Within PBEsol ΔSCF on r²SCAN+rVV10 geometries, a C atom (in C7H15N2, which has no bond to the surface; bonded to 3 H and C; one of 2 alike) of reacted N,N'-dimethyl-2,4-pentanediimine (enamine) (turned into C7H15N2 (with H from the slab, with no bond to the surface)) on α-cristobalite SiO2(101) with 4.9 single silanols per nm² (coverage 0.61 per nm²) (remark: not checked against measurements; other products may be lower) is found to have a core-level C 1s binding-energy shift (relative to C bonded to 3 H and C in gaseous Hnacnac, a mean over 2 such atoms) of 0.62 eV.